Simulation summary

Crystal & Symmetry & Theory & Energy relative to the composition-weighted average of Ga4NPAs2 and Al4NPAs2 in their I-42m forms [meV/atom] \\
\hline
Ga2Al2NPAs2 & C2 & AM05 & -0.667 \\